{"formula": "beta-Ga2O3", "sg": "C2/m", "case": "Li on Ga's site next to a vacancy of O, charge 0, on the O site with 3 Ga at 1.84 to 1.94 Å and the Ga site with 4 O at 1.84 to 1.87 Å, atom: O with 2 Ga at 1.78 to 1.85 Å and 1 Li at 1.79 Å, 1.8 Å from the defect", "xc": "r2SCAN", "ground-state partial charge on oxygen from Bader analysis [e]": -1.33, "shift in the QTAIM atomic charge of O from its value in the defect-free crystal [e]": -0.03}